At the HISS level, interstitial H in beta-Si3N4 (space group P63/m) (net spin 0 μB at charge +1 and 1 μB at charge 0, in a metastable form at charge 0) (remark: one charge is never the lowest (negative U); from an extrapolated curve; such values missed their lab check) shows a lattice relaxation energy in charge state 0, starting from the relaxed structure of charge state +1 of 1.11 eV and a Huang–Rhys factor for lattice relaxation after the charge-state change +1 → 0, evaluated in charge state 0 of 18.

At the HISS level, the Ge_Si–H_i center in diamond cubic Si (spin-polarized, total moment 1 μB at charge state 0 and 0 μB at charge state -1, not the lowest-energy structure but a metastable one at charge state 0) (remark: one charge is never the lowest (negative U); such values missed their lab check) shows a lattice relaxation energy in charge state 0, starting from the relaxed structure of charge state -1 of 0.15 eV, a Huang–Rhys factor for lattice relaxation after the charge-state change -1 → 0, evaluated in charge state 0 of 7.7, an effective phonon frequency ħΩ for charge state 0 in the 0/-1 configuration coordinate diagram of 19 meV, a lattice relaxation energy in charge state -1, starting from the relaxed structure of charge state 0 of 0.17 eV, a Huang–Rhys factor for lattice relaxation after the charge-state change 0 → -1, evaluated in charge state -1 of 8.4 and an effective phonon frequency ħΩ for charge state -1 in the 0/-1 configuration coordinate diagram of 20 meV.

At the DFT-HSE06 level, Au_Hf in monoclinic HfO2 (space group No. 14) (M_tot = 1 μ_B at q = -4, M_tot = 0 μ_B at q = -5) (remark: it has rearranged away from the named sites; one charge is never the lowest (negative U); an unsure charge correction; such values missed their lab check) shows a lattice relaxation energy in charge state -4, starting from the relaxed structure of charge state -5 of 1.18 eV, a Huang–Rhys factor for lattice relaxation after the charge-state change -5 → -4, evaluated in charge state -4 of 54, an effective phonon frequency ħΩ for charge state -4 in the -4/-5 configuration coordinate diagram of 18 meV, a lattice relaxation energy in charge state -5, starting from the relaxed structure of charge state -4 of 1.44 eV, a Huang–Rhys factor for lattice relaxation after the charge-state change -4 → -5, evaluated in charge state -5 of 58 and an effective phonon frequency ħΩ for charge state -5 in the -4/-5 configuration coordinate diagram of 21 meV.

At the DFT-HSE06 level, the S_O–V_O center in α-quartz SiO2 (spin-polarized, total moment 1 μB at charge state +1 and 0 μB at charge state 0, not the lowest-energy structure but a metastable one at charge state 0) (remark: one charge is never the lowest (negative U); such values missed their lab check) shows a lattice relaxation energy in charge state +1, starting from the relaxed structure of charge state 0 of 1.42 eV, a Huang–Rhys factor for lattice relaxation after the charge-state change 0 → +1, evaluated in charge state +1 of 33, an effective phonon frequency ħΩ for charge state +1 in the +1/0 configuration coordinate diagram of 35 meV, a lattice relaxation energy in charge state 0, starting from the relaxed structure of charge state +1 of 1.48 eV, a Huang–Rhys factor for lattice relaxation after the charge-state change +1 → 0, evaluated in charge state 0 of 33 and an effective phonon frequency ħΩ for charge state 0 in the +1/0 configuration coordinate diagram of 38 meV.

According to DD-r2SCAN, the Li_Ga–H_i center in wurtzite GaN (space group No. 186) (M_tot = 2 μ_B at q = +1, M_tot = 1 μ_B at q = 0) (remark: from an extrapolated curve; such values missed their lab check) has a lattice relaxation energy in charge state +1, starting from the relaxed structure of charge state 0 of 0.64 eV and a Huang–Rhys factor for lattice relaxation after the charge-state change 0 → +1, evaluated in charge state +1 of 16.